Calculations on a top Pb atom (originally bonded to 7 F) carrying 2 HCOO (the surface has 2 F fewer) on PbF₂ (β polymorph), (111) surface (1.35 nm² supercell) with r2SCAN+rVV10 yield a Bader partial charge on the lead atom of 1.58 e, a summed ligand Bader charge of -1.63 e, a distance the Pb atom is displaced outwards of -0.16 angstrom, a length of the shortest bond between Pb and a surface atom of 2.35 angstrom and a number of surface atoms still bonded to the Pb atom of 4. With r2SCAN with HSE06 band edges, we obtain for Ptᵢ in ordered Hf₀.₅Zr₀.₅O₂ [P1̄] (ordered alloy, under the most favorable growth conditions for the defect, Δμ_Pt = 0 eV relative to the elemental phase) (remark: a lower state may be missing; not checked against measurements) an E_form at the VBM (q = +2) of -1.45 eV, an E_form at the VBM (q = +1) of 2.32 eV, an E_form at the VBM (q = 0) of 5.09 eV, an E_form at the VBM (q = -1) of 9.65 eV, an E_form at the VBM (q = -2) of 13.46 eV and a formation energy with the Fermi level at midgap of 3.93 eV. Calculations on an H atom (of a hydroxyl; nearest O at 0.987 and 1.59 Å; its O has Ga at 2.00 Å (which has 5 O), Ga at 2.14 Å (6 O), In at 2.32 Å (5 O)) at interstitial H (charge -1; as a hydroxyl; nearest metals Ga at 2.5 Å, Ga at 2.5 Å, Ga at 2.5 Å, Ga at 2.6 Å and In at 2.8 Å) in amorphous oxide of In and Ga in the atomic ratio 1:2 with HSE06 on r2SCAN geometries (remark: such values missed their lab check, which had only other elements; a learned potential made the glass; metals trap two of the electrons, and in HSE06 such forms are almost never as stable as charge +1; includes a lasting rearrangement of the glass) yield a NQCC C_Q for ²H of 0.218 MHz and an asymmetry parameter η of the electric field gradient tensor of 0.03. Calculations on the etch step Br2(g) → Br (on a further Ge and a further Ge) + Br (on a further H), with the surface's Ge-Ge and Ge-H parted, which frees HBr (the first reaction of Br2 near the Ge-Ge back bond of (*Ge)(*GeH)2GeH) on H-terminated Ge(110) (one H per surface Ge atom) (cell area 1.36 nm²) with r2SCAN+rVV10 (remark: its k-points omit Γ, so the gap may be too wide) yield a HOMO level of the slab before the etch step (E_vac = 0) of -4.97 eV and a slab conduction band minimum (CBM) including surface states, relative to vacuum, before reaction of -2.84 eV. With r2SCAN ΔSCF on r2SCAN+rVV10 geometries, we obtain for a surface O atom (bonded to 2 H and Al; donating an H bond to Cl, donating an H bond to O; level with the adsorbate-free surface's top heavy atom) beside intact adsorbed AlCl3 on AlN(101̄0) slab with each top Al terminated by a single OH and each top N by a single H (at a coverage of 1.08/nm²) (remark: its lab check passed, but had no case like this; the surface is metastable, as it has a lower form; a bond of the surface opens) a BE(O 1s) relative to E_vac of the surface prior to adsorption (single-line experimental calibration) of 538.79 eV. Calculations on the reaction In-O + NH3 → In-NH2 + H-O of one molecule with one In-O bond in amorphous phase of In₂O₃ (reaction at one typical 2.16 Å bond, where the attacked In has 6 O ligands and the departing O binds 4 In at 100°, 110° and 127° to that bond) with r2SCAN on r2SCAN+rVV10 geometries (remark: barely checked against measurements; a learned potential made the glass; other bonds change too; probably about 0.2 eV too low, to judge by coupled cluster on molecules; the search is unsure in glasses with a metal; includes the molecule's move from another atom, where it may react more easily) yield an activation barrier ΔE‡ referenced to the molecule's most stable precursor state at the bond of 0.48 eV. With r2SCAN ΔSCF on r2SCAN+rVV10 geometries, we obtain for a C atom (bonded to 3 H and C; one of 4 alike) of intact adsorbed SiH3(NiPr2) on fluorinated (1̄11) facet of m-HfO₂ (θ_F = 18.3 nm⁻²) (at a coverage of 0.76/nm²) (remark: not checked against measurements; the surface is metastable, as it has a lower form; a bond of the surface opens) a C 1s binding energy shift relative to C bonded to 3 H and C in gas-phase SiH₃(NiPr₂) of -0.23 eV, an initial-state C 1s binding energy shift with respect to C bound to 3 H and another C in gaseous SiH₃(NiPr₂) of 0.69 eV and a relaxation contribution to the C 1s chemical shift, referenced to carbon bonded to 3 H and one C in the free SiH₃(NiPr₂) molecule of -0.92 eV. Calculations on one impact of a neutral 25 eV Kr atom on monolayer of WSe2 (incident along the normal, aimed at a point 0.1 Å from the highest W atom, on a line that passes 1.84 Å from Se at the top and 1.87 Å from Se at the top, slab at 0 K, depths below the host's highest atom, negative above it) with r2SCAN molecular dynamics (remark: one trajectory, not a mean) yield a kinetic energy of the impinging particle at a simulation time of 78.8 fs of 0.92 eV, a kinetic energy of the impinging particle at a simulation time of 114.7 fs of 2.24 eV, a kinetic energy of the impinging particle at a simulation time of 141.5 fs of 3.09 eV, a kinetic energy of the impinging particle at a simulation time of 164.7 fs of 3.81 eV and a kinetic energy of the impinging particle at a simulation time of 186.3 fs of 4.04 eV.